Simulation summary

compound & symmetry & functional & result \\
\hline
WAs2 & C2/m & r2SCAN meta-GGA & theoretical density 10.86 g/cm³; E_hull (compound itself excluded from the hull) 17 meV/atom; E_coh per atom 4.63 eV/atom; D(E_F) 0.35 per eV per atom \\
CsTcCl5 & #12 & r²SCAN+rVV10 & theoretical density 3.57 g/cm³; E_hull (compound itself excluded from the hull) 94 meV/atom; E_coh per atom 3.43 eV/atom \\